First-principles data

| Formula | System | Method | Remark | Work function φ [eV] |
|---|---|---|---|---|
| CuO | sheet | DFT (PBE) | - | 4.13 |
| TaMoS4 | sheet, -0.8% biaxial strain in its plane | WC | - | 6.03 |
| CrSnTe3 | sheet, lattice fixed to that of GeCrTe3 | PW91 | - | 4.68 |
| VCl3 | sheet | BLYP | - | 5.86 |
| CuSnO2 | sheet, -1.2% in-plane uniaxial strain perpendicular to the shortest lattice vector | revPBE+D3(BJ)+U | doubtful | 5.06 |
| Pd2SeTe | sheet, lattice fixed to that of Ni2SeTe | DFT (PBEsol) | doubtful | 5.09 |
| HfPtZr2Te8 | sheet | DFT (PBEsol) | - | 4.81 |
| VSnSe4 | sheet | hybrid DFT (HSE06) | doubtful: this k-mesh is coarse for a metal | 5.58 |
| TaSe2 | sheet, +2% in-plane uniaxial strain perpendicular to the shortest lattice vector | WC | - | 5.45 |
| ZrSnS2Se2 | sheet | DFT (PBEsol) | doubtful | 5.96 |
| C | sheet | WC | doubtful | 4.29 |
| ReMoO6 | sheet | DFT (LDA) | doubtful | 6.40 |
| Ti4SeS7 | sheet, uniaxial strain of -1.5% parallel to the shortest primitive vector | DFT (LDA) | - | 5.79 |
| SnTiSe4 | sheet | DFT (LDA) | - | 5.99 |
| FeMnBr4 | sheet, lattice fixed to that of MnFeCl4 | PBEsol+U | - | 5.17 |
| SnZrHf2Se8 | sheet | DFT (PBEsol) | - | 5.67 |